Simulation summary

We ran optB88-vdW//rev-vdW-DF2 on the loss of one H atom from adsorbed CH2CHCHO to the Ru(0001) surface, leaving CH2CHCO* and H* (remark: the same calculation in rev-vdW-DF2 missed its lab check) and found that its activation barrier from the adsorbed reactant is 0.30 eV and its energy of the transition state relative to the gas-phase reactant is -1.97 eV.

We ran r2SCAN+rVV10//rev-vdW-DF2 on the reaction CH3CH2OH* → CH2CH2OH* + H* on Mo(110) precovered with 5.3 Br per nm² (1.12 nm² cell) (remark: the same calculation in rev-vdW-DF2 missed its lab check on clean surfaces' barriers; the layer rearranges into a higher form than its reference, and a lower one may exist) and found that its activation barrier from the adsorbed reactant is 1.01 eV and its reverse activation barrier from the separately adsorbed products is 1.12 eV.